{"formula": "Cu2 Ga2 Sc1 Zn2", "sg": "C2/m, No. 12", "xc": "DFT-r2SCAN", "elastic stiffness constant C46 [GPa]": 6.6}
{"formula": "In4 Rh2 Y5", "sg": "Pbam, No. 55", "xc": "DFT-r2SCAN", "indium 5p occupation number per atom": 2.3, "centroid of the occupied In 5p PDOS (E_F = 0) [eV]": -2.07}
{"formula": "Li2 S6 Sn3 Zr1", "sg": "C2/m, No. 12", "xc": "DFT-r2SCAN", "Zr–S nearest-neighbor distance [Å]": 2.57, "Li–S nearest-neighbor distance [Å]": 2.59, "Sn–S nearest-neighbor distance [Å]": 2.72}
{"formula": "Ca1 Pt3", "sg": "R-3m, No. 166", "xc": "DFT-r2SCAN", "average Bader charge of Ca [e]": 1.45, "average Bader charge of Pt [e]": -0.48}